Simulation summary

1. aluminium oxide [R-3c, No. 167], brittle cleavage parallel to the (10-14) crystallographic plane, corundum-type structure, a cut that shares one atomic plane's atoms between the two sides, with O outermost on both sides: PBEsol on rescaled r²SCAN geometries (remark: not checked against measurements; this cut was chosen for its relaxed work, and a flat one may break fewer bonds) unrelaxed work of separation (both surfaces combined) 6.37 J m-2, rigid-block cohesive strength estimated at the separation of maximum traction in r2SCAN 43.7 GPa
2. aluminum antimonide [F-43m, No. 216], brittle cleavage parallel to the (100) crystallographic plane, split across an interplanar gap of 1.54 Å, exposing aluminum on one face and antimony on the opposite face: r²SCAN+rVV10 on r²SCAN geometries (remark: not checked against measurements; may depend on the slab's thickness) unrelaxed work of separation (both surfaces combined) 3.36 J m-2